{"compound": "ordered Zr0.125Ti0.875N", "space_group": "Cmmm", "system": "v_N^0 defect (site 2 of 3), 32-atom cell, from the pure elements", "method": "r²SCAN+rVV10", "formation energy [eV]": 3.3}
{"compound": "ordered In0.5Ga0.5MnO3", "space_group": "R3", "system": "In_Mn^0 defect (site 1 of 2), 40-atom cell, from the pure elements", "method": "PBEsol", "formation energy [eV]": 0.8}
{"compound": "In5AgNi2Pd2", "space_group": "P3m1", "system": "v_In^0 defect (site 4 of 5), 30-atom cell, from the pure elements", "method": "r²SCAN", "formation energy [eV]": 2.0}
{"compound": "MoHf3C2Si2", "space_group": "P3m1", "system": "v_C^0 defect (next to 6 Hf), 32-atom cell, from the pure elements", "method": "HSE06", "remark": "doubtful: it includes the strain energy of another functional's geometry", "formation energy [eV]": 3.3}
{"compound": "Si2GeSn", "space_group": "P-3m1", "system": "neutral Si-on-Sn antisite, 32-atom cell, from the pure elements", "method": "PET-OMat-S (machine-learned potential)", "formation energy [eV]": -0.1}
{"compound": "Sr2NiCuP2", "space_group": "P-6m2", "system": "neutral P vacancy (next to 3 Cu), 24-atom cell, from the pure elements", "method": "BEEF-vdW", "remark": "doubtful: it includes the strain energy of another functional's geometry", "formation energy [eV]": 3.0}
{"compound": "InAl8", "space_group": "I4/mmm", "system": "neutral In-on-Al antisite (next to 11 Al and 1 In), 27-atom cell, Al-rich", "method": "PET-OMat-S (machine-learned potential)", "formation energy [eV]": 0.0}
{"compound": "La2Mn2CGe2", "space_group": "C2/m", "system": "neutral Mn-on-Ge antisite, 28-atom cell, from the pure elements", "method": "PET-OMat-S (machine-learned potential)", "formation energy [eV]": 2.2}
{"compound": "Si2C3", "space_group": "Cm", "system": "neutral C vacancy (site 3 of 6), 50-atom cell, Si-rich", "method": "PBEsol", "formation energy [eV]": 3.5}
{"compound": "CuZrSiP", "space_group": "P4/nmm", "system": "P_Si^0 defect, 32-atom cell, from the pure elements", "method": "PET-OMAD-S (machine-learned potential)", "formation energy [eV]": -0.5}
{"compound": "CaPb3", "space_group": "Pm-3m", "system": "neutral Ca vacancy, 32-atom cell, Ca-rich", "method": "SCAN+rVV10", "remark": "doubtful: it includes the strain energy of another functional's geometry", "formation energy [eV]": 2.4}
{"compound": "PtV3Hf2", "space_group": "R-3m", "system": "Pt_Hf^0 defect, 24-atom cell, from the pure elements", "method": "r²SCAN+rVV10+SOC", "formation energy [eV]": 0.6}